First-principles data

Sn3Br2I4 in #164 (external pressure of 6 GPa) was studied in r2SCAN+rVV10, where its volume equals 31.6 Å³ per atom.

Mo4GeC2P in #187 was studied in PET-OMat-S (machine-learned potential), where its volume equals 13.0 Å³ per atom.

Within r²SCAN, ordered In0.8Ga0.2Sb in #166 (external pressure of 2 GPa) is found to have a volume of 26.4 Å³ per atom.

Sn4WSe10 in R3m was studied in rVV10, where its volume equals 25.1 Å³ per atom.

Within HSE, In4P3Bi in I-42m is found to have a volume of 28.3 Å³ per atom.

Sc4SbTe2Se in #139 was studied in SOGGA, where its volume equals 23.1 Å³ per atom.

Within GGA-PBEsol, ordered NbGa0.75Al0.25 in #25 is found to have a volume of 16.2 Å³ per atom.

Mo3ZrS7Te in Pm was studied in optPBE-vdW, where its volume equals 20.7 Å³ per atom.